First-principles data

| formula | space group | case | method | remark | result |
|---|---|---|---|---|---|
| Ru4Rh3Co | Pm | - | PBEsol+DMFT | - | maximum long-time d-shell magnetic moment in the paramagnetic phase 0.684 Bohr magnetons; largest equal-time local magnetic moment of any d shell 1.644 Bohr magnetons; QP mass enhancement 1.429 |
| MnFe₂Pt₂Pd₅ | P4/mmm | - | PBEsol+DMFT | - | maximum long-time d-shell magnetic moment in the paramagnetic phase 3.947 Bohr magnetons; largest equal-time local magnetic moment of any d shell 4.039 Bohr magnetons |
| PdNi₅ | C2/m | - | PBEsol+DMFT | - | maximum long-time d-shell magnetic moment in the paramagnetic phase 0.409 Bohr magnetons; largest equal-time local magnetic moment of any d shell 1.045 Bohr magnetons; QP mass enhancement 2.450 |
| Cr₂Ru₃Al | P4/mmm | - | PBEsol+DMFT | - | maximum long-time d-shell magnetic moment in the paramagnetic phase 1.142 Bohr magnetons; largest equal-time local magnetic moment of any d shell 2.305 Bohr magnetons; QP mass enhancement 1.863 |
| VB₃ | R-3m | -1.6% uniaxial deformation along [1-100] | PBEsol+DMFT | - | maximum long-time d-shell magnetic moment in the paramagnetic phase 0.104 Bohr magnetons; largest equal-time local magnetic moment of any d shell 1.756 Bohr magnetons; QP mass enhancement 1.166 |
| Hf₆CoTe₂ | P-62m | - | PBEsol+DMFT | - | maximum long-time d-shell magnetic moment in the paramagnetic phase 0.073 Bohr magnetons; largest equal-time local magnetic moment of any d shell 1.440 Bohr magnetons; QP mass enhancement 1.040 |
| TiCu₂Zn | P4/mmm | same cell size and shape as MnCu₂Zn | PBEsol+DMFT | - | maximum long-time d-shell magnetic moment in the paramagnetic phase 0.312 Bohr magnetons; largest equal-time local magnetic moment of any d shell 1.695 Bohr magnetons; QP mass enhancement 1.214 |
| Fe₂PtAu₃Ir₂ | Pmmm | +0.8% (010) biaxial strain | PBEsol+DMFT | - | maximum long-time d-shell magnetic moment in the paramagnetic phase 2.786 Bohr magnetons; largest equal-time local magnetic moment of any d shell 2.947 Bohr magnetons |
| WPd₆Au₂ | C2/m | - | PBEsol+DMFT | - | maximum long-time d-shell magnetic moment in the paramagnetic phase 0.031 Bohr magnetons; largest equal-time local magnetic moment of any d shell 0.762 Bohr magnetons; QP mass enhancement 1.038 |
| Cs₂NaCoC₆N₆ | Fm-3m | - | PBEsol+DMFT | - | maximum long-time d-shell magnetic moment in the paramagnetic phase 0.000 Bohr magnetons; largest equal-time local magnetic moment of any d shell 1.253 Bohr magnetons |
| NbPdSi | Pnma | -2.4% (010) biaxial strain | PBEsol+DMFT | - | maximum long-time d-shell magnetic moment in the paramagnetic phase 0.106 Bohr magnetons; largest equal-time local magnetic moment of any d shell 1.746 Bohr magnetons; QP mass enhancement 1.107 |
| SrFeN2 | Cmce | +2.25% biaxial strain in the (100) plane | PBEsol+DMFT | - | maximum long-time d-shell magnetic moment in the paramagnetic phase 0.675 Bohr magnetons; largest equal-time local magnetic moment of any d shell 1.984 Bohr magnetons; QP mass enhancement 1.689 |
| Ti₅C₂N₃ | Immm | -1.5% (001) biaxial strain | PBEsol+DMFT | - | maximum long-time d-shell magnetic moment in the paramagnetic phase 0.090 Bohr magnetons; largest equal-time local magnetic moment of any d shell 1.476 Bohr magnetons; QP mass enhancement 1.136 |
| Ni₇Pt | P4/mmm | - | PBEsol+DMFT | - | maximum long-time d-shell magnetic moment in the paramagnetic phase 0.335 Bohr magnetons; largest equal-time local magnetic moment of any d shell 1.049 Bohr magnetons; QP mass enhancement 2.135 |
| LiNi5 | Cmmm | - | PBEsol+DMFT | - | maximum long-time d-shell magnetic moment in the paramagnetic phase 0.336 Bohr magnetons; largest equal-time local magnetic moment of any d shell 1.023 Bohr magnetons; QP mass enhancement 2.288 |
| ZrRhAs | P4/nmm | - | PBEsol+DMFT | - | maximum long-time d-shell magnetic moment in the paramagnetic phase 0.044 Bohr magnetons; largest equal-time local magnetic moment of any d shell 1.237 Bohr magnetons; QP mass enhancement 1.033 |
| CaCoPd₂Ga₄ | R-3m | - | PBEsol+DMFT | - | maximum long-time d-shell magnetic moment in the paramagnetic phase 0.467 Bohr magnetons; largest equal-time local magnetic moment of any d shell 1.438 Bohr magnetons; QP mass enhancement 1.412 |
| V6TeSe | P-3 | - | PBEsol+DMFT | - | maximum long-time d-shell magnetic moment in the paramagnetic phase 0.163 Bohr magnetons; largest equal-time local magnetic moment of any d shell 1.887 Bohr magnetons; QP mass enhancement 1.264 |
| Ta₃Rh | Cmcm | - | PBEsol+DMFT | - | maximum long-time d-shell magnetic moment in the paramagnetic phase 0.078 Bohr magnetons; largest equal-time local magnetic moment of any d shell 1.278 Bohr magnetons; QP mass enhancement 1.034 |
| Cu3InS6 | Cmmm | - | PBEsol+DMFT | - | maximum long-time d-shell magnetic moment in the paramagnetic phase 0.008 Bohr magnetons; largest equal-time local magnetic moment of any d shell 0.320 Bohr magnetons; QP mass enhancement 1.001 |
| Co6TiSi4 | P-6m2 | at 8 GPa | PBEsol+DMFT | - | maximum long-time d-shell magnetic moment in the paramagnetic phase 0.154 Bohr magnetons; largest equal-time local magnetic moment of any d shell 1.601 Bohr magnetons; QP mass enhancement 1.364 |
| Rb3RhH6 | Fm-3m | at 1.5 GPa | PBEsol+DMFT | - | maximum long-time d-shell magnetic moment in the paramagnetic phase 0.048 Bohr magnetons; largest equal-time local magnetic moment of any d shell 1.053 Bohr magnetons |
| FeRuAg₂O₈ | I-4 | - | PBEsol+DMFT | - | maximum long-time d-shell magnetic moment in the paramagnetic phase 1.085 Bohr magnetons; largest equal-time local magnetic moment of any d shell 2.002 Bohr magnetons |
| Ti₂VS₃Se₃ | Cm | same cell size and shape as Mo₂VS₃Se₃ | PBEsol+DMFT | - | maximum long-time d-shell magnetic moment in the paramagnetic phase 0.595 Bohr magnetons; largest equal-time local magnetic moment of any d shell 1.834 Bohr magnetons; QP mass enhancement 1.418 |
| Co₅Ni₇ | C2/m | - | PBEsol+DMFT | - | maximum long-time d-shell magnetic moment in the paramagnetic phase 1.107 Bohr magnetons; largest equal-time local magnetic moment of any d shell 1.695 Bohr magnetons; QP mass enhancement 2.447 |
| CaMgMn₄O₁₀ | Amm2 | - | PBEsol+DMFT | not the ground state | maximum long-time d-shell magnetic moment in the paramagnetic phase 2.830 Bohr magnetons; largest equal-time local magnetic moment of any d shell 3.052 Bohr magnetons |
| CoAl₆ | R-3m | - | PBEsol+DMFT | - | maximum long-time d-shell magnetic moment in the paramagnetic phase 0.339 Bohr magnetons; largest equal-time local magnetic moment of any d shell 1.400 Bohr magnetons; QP mass enhancement 1.394 |
| nickel thiogallate | C2/m | - | PBEsol+DMFT | - | maximum long-time d-shell magnetic moment in the paramagnetic phase 1.207 Bohr magnetons; largest equal-time local magnetic moment of any d shell 1.401 Bohr magnetons |
| Ti2VIr2CoAl2 | I222 | - | PBEsol+DMFT | - | maximum long-time d-shell magnetic moment in the paramagnetic phase 2.394 Bohr magnetons; largest equal-time local magnetic moment of any d shell 2.803 Bohr magnetons |
| CrCo₃S₆ | R-3 | - | PBEsol+DMFT | - | maximum long-time d-shell magnetic moment in the paramagnetic phase 1.383 Bohr magnetons; largest equal-time local magnetic moment of any d shell 2.260 Bohr magnetons; QP mass enhancement 2.068 |
| Ti₃Rh₆Fe₂Co | C2/m | - | PBEsol+DMFT | - | maximum long-time d-shell magnetic moment in the paramagnetic phase 2.004 Bohr magnetons; largest equal-time local magnetic moment of any d shell 2.456 Bohr magnetons |
| Co₃PdNi₂ | Amm2 | - | PBEsol+DMFT | - | maximum long-time d-shell magnetic moment in the paramagnetic phase 1.283 Bohr magnetons; largest equal-time local magnetic moment of any d shell 1.766 Bohr magnetons; QP mass enhancement 2.804 |